4H-SiC [P6$_3$mc], Al–vacancy complex (Al$_\text{Si}$–V$_\text{C}$), 4H polytype, charge -2, spin 1/2, on the hexagonal site of Si and the quasi-cubic site of C, about Cs symmetry, nucleus: C with 4 Si at 1.89 to 1.90 Å, 4.82 Å from the atom with the most spin, mean of 2 alike / HSE / ¹³C hyperfine tensor eigenvalue with the smallest absolute value 2.46 MHz / ¹³C hyperfine principal value A$_2$ (intermediate in magnitude) 2.50 MHz / ¹³C hyperfine tensor eigenvalue with the largest absolute value 3.34 MHz / core-polarization correction to the ¹³C Fermi-contact hyperfine coupling -0.19 MHz